Computed values

With r2SCAN+rVV10, we obtain for a loss peak (mostly the symmetric C-H stretch of CH3 bonded to Si) in the infrared difference spectrum (after less before, reacting groups only, field normal to the surface, 20 cm-1 line width) of the step O-SiMe3* + AlMe3 → O-AlMe2* + SiMe4 (earlier: SiMe3(NMe2) binds at O-H and loses NMe2 as HNMe2) on (101) surface of α-cristobalite SiO2 with 4.9 Q³ silanols/nm² (lateral cell size 1.6 nm²) (remark: such values missed their lab check in r2SCAN+rVV10; the product may have lower forms) a harmonic wavenumber of 3010 cm-1.